DFT results

| Formula | Space group | Functional | Result |
|---|---|---|---|
| Rh2Ti2La | I4/mmm | DFT (r2SCAN) | volume per atom 20 A^3/atom |
| RhPt2Ge | P4/mmm | DFT (r2SCAN) | average interband contribution to Im(ε) in the 800–2500 nm range 20 |